Simulation summary

Formula; Space group; System; Functional; Work function [eV]
Co2Pd; I4/mmm; (110) surface, 9.2 Å film; DFT (PBEsol); 4.91
Pd₇Ga₃; No. 12; (010) surface plane, t_film = 4.1 Å; r2SCAN meta-GGA; 4.70
PtNi₆; No. 12; (100) surface plane, t_film = 14.9 Å; DFT (PBEsol); 4.82
YTaC₂; No. 166; (112̄0) surface plane, t_film = 8.1 Å; DFT (PBE); 3.41